DFT results

Within HSE06+BSE, tetragonal zircon BiO₄V ((001) in-plane biaxial strain of +1.6%) is found to have a lowest direct exciton binding energy of 0.631 eV, an excitation energy of the lowest-lying bright excitonic state of 3.384 eV and a RI at 589 nm (incl. excitons) of 2.432. Experiment gives unstrained BiO4V (phase not stated) a refractive index of 2.45 (at 670 nm, mean index).
Within r²SCAN, Sr4BaO5 in I4/mmm is found to have a calculated minimum direct energy gap of 2.702 eV.
AsTe₂ in C2/m was studied in HISS, where its calculated VBM–CBM gap equals 0.00 eV.
Within GGA-PBEsol, AlV₃Zr₂ in R-3m is found to have an electronic density of states near the Fermi level (within about 0.2 eV) of 1.680 states/eV per atom, a Hill shear modulus of 42.30 GPa, a Young's modulus (Voigt–Reuss–Hill average) of 115.3 GPa, a C11 of 188.9 GPa, a C12 of 130.2 GPa and a C13 of 98.89 GPa.
Within HSE06, FeGePtRh in F-43m is found to have a calculated VBM–CBM gap of 0.00 eV.
Within HSE06, Ge₂P₃SbZn₂ in C2 (-3.6% uniaxial deformation along [010]) is found to have a longest Sb bond length in the first coordination shell of 2.588 Å and an average transverse strain of 1.155 %.
Within HSE06, SrMnRhP2 in I-4m2 is found to have a calculated VBM–CBM gap of 0.00 eV.
Within PBEsol+SOC, magnetite (Fe₃O₄) (at 20 GPa) is found to have an electronic density of states near the Fermi level (within about 0.4 eV) of 0.935 states/eV per atom and a largest magnitude of the atomic orbital moment μ_L of 0.078 μB.